Calculated properties

Compound & Symmetry & Case & Method & Remark & Result \\
\hline
InPt2Tb & P63/mmc, #194 & neutral V_{Pt} & r2SCAN & 4f moments left out & change in net magnetic moment per vacancy 0.00 μB \\
Al2SeSn & I-42d, #122 & - & r2SCAN & - & density 3.89 g/cm^3; energy relative to the most stable decomposition products 130 meV atom⁻¹; cohesive energy 3.53 eV atom⁻¹ \\